Hf-Zn compound Hf2Zn (I4/mmm, tetragonal)
functional: r²SCAN
rms displacement along one axis at 0 K (Hf): 0.031 Å
rms displacement along one axis at 0 K (Zn): 0.046 Å

TiSrGeO5 (P2_1/c, monoclinic)
functional: r²SCAN
rms displacement along one axis at 0 K (Sr): 0.042 Å
rms displacement along one axis at 0 K (Ti): 0.040 Å
rms displacement along one axis at 0 K (Ge): 0.034 Å
rms displacement along one axis at 0 K (O): 0.057 Å

potassium thallium iodide (KTl4I5) (Immm, orthorhombic)
functional: r2SCAN+rVV10
rms displacement along one axis at 0 K (K): 0.069 Å
rms displacement along one axis at 0 K (Tl): 0.049 Å
rms displacement along one axis at 0 K (I): 0.053 Å

sodium calcium vanadium oxide (Na2CaV4O12) (P4/nbm, tetragonal)
functional: r²SCAN
rms displacement along one axis at 0 K (Na): 0.070 Å
rms displacement along one axis at 0 K (Ca): 0.049 Å
rms displacement along one axis at 0 K (V): 0.041 Å
rms displacement along one axis at 0 K (O): 0.064 Å

Ba5Y8Zn4O21 (I4/m)
functional: r²SCAN
rms displacement along one axis at 0 K (Ba): 0.037 Å
rms displacement along one axis at 0 K (Y): 0.034 Å
rms displacement along one axis at 0 K (Zn): 0.040 Å
rms displacement along one axis at 0 K (O): 0.059 Å

NaHoGeO4 (Pnma)
functional: r²SCAN
rms displacement along one axis at 0 K (Na): 0.064 Å
rms displacement along one axis at 0 K (Ho): 0.031 Å
rms displacement along one axis at 0 K (Ge): 0.036 Å
rms displacement along one axis at 0 K (O): 0.057 Å

strontium manganese sulfide (Sr2MnS3) (Pnma, orthorhombic)
functional: r²SCAN
rms displacement along one axis at 0 K (Sr): 0.044 Å
rms displacement along one axis at 0 K (Mn): 0.047 Å
rms displacement along one axis at 0 K (S): 0.054 Å

triclinic Al11Mn4
functional: r²SCAN
rms displacement along one axis at 0 K (Mn): 0.039 Å
rms displacement along one axis at 0 K (Al): 0.052 Å